DFT results

Task: estimate the harmonic transition-state theory on rev-vdW-DF2 result for the reaction Mo(C2H4)Cp2Cl* → MoCp2Cl* + C2H4* on Mo(110) (remark: this method missed its lab check on barriers).
Answer: log10 of the forward rate constant in s⁻¹ at 200 °C 7.7, log10 of the forward rate constant in s⁻¹ at 300 °C 8.7, log10 of the forward rate constant in s⁻¹ at 400 °C 9.3 and common logarithm of the rate constant of the back reaction in s⁻¹ per site, at 300 °C and unit coverages 8.6

Task: estimate the harmonic transition-state theory on optB88-vdW//rev-vdW-DF2 result for the H-transfer step from adsorbed CHCCHCCH to the Ru(0001) surface, CHCCHCCH* → CHCCHCC* + H* (remark: the same calculation in rev-vdW-DF2 missed its lab check on barriers).
Answer: log10 of the forward rate constant in s⁻¹ at 200 °C 5.1, log10 of the forward rate constant in s⁻¹ at 300 °C 6.5, log10 of the forward rate constant in s⁻¹ at 400 °C 7.5 and common logarithm of the rate constant of the back reaction in s⁻¹ per site, at 300 °C and unit coverages 6.5